DFT results

Within r²SCAN, Ca3CdZnAs2S2 (R-3m, #166) is found to have an optical dielectric constant calculated with r2SCAN of 7.30.

Hg4GeS6 (Cc) was studied in r²SCAN, where its optical dielectric constant calculated with r2SCAN equals 8.23.

ordered RuGe0.25Si0.75 (R3, #146) was studied in r²SCAN, where its optical dielectric constant calculated with r2SCAN equals 35.93.

Within r²SCAN, As4SeS2 (Pnma) is found to have an optical dielectric constant calculated with r2SCAN of 5.89.